DFT results

Q: What does PET-MAD-S 1.6 (machine-learned potential) give for Rb₂LiAuH₆ [I4/mmm, no. 139]?
A: The enthalpy of formation is -0.17 eV atom⁻¹.

Q: What does DFT-PBEsol give for SrVS₃ [Cmc2₁, no. 36]?
A: The enthalpy of formation is -1.36 eV atom⁻¹.

Q: What does DFT (r2SCAN) give for CoPt₁₂Rh₃ [P4/mmm, no. 123] (remark: doubtful: it includes the strain energy of another functional's geometry)?
A: The enthalpy of formation is -0.03 eV atom⁻¹.

Q: What does BEEF-vdW give for Hg₄Zn₂Se₅Te [P3m1, no. 156]?
A: The enthalpy of formation is -0.23 eV atom⁻¹.

Q: What does hybrid DFT (HSE06) give for Cs₂NaInClF₅ [I4mm, no. 107]?
A: The enthalpy of formation is -2.64 eV atom⁻¹.

Task: estimate the hybrid DFT (HSE06) result for Fe2NiPd [P4/nmm] (remark: doubtful: it includes the strain energy of another functional's geometry).
Answer: enthalpy of formation -0.19 eV atom⁻¹

Q: What does optPBE-vdW give for Cr₃Re₄ [I4/mmm, no. 139] (remark: doubtful: it includes the strain energy of another functional's geometry)?
A: The enthalpy of formation is 0.09 eV atom⁻¹.

Task: estimate the PET-MAD-S 1.6 (machine-learned potential) result for Rb₂Sc₂Bi₂S [I4/mmm, no. 139].
Answer: enthalpy of formation -1.15 eV atom⁻¹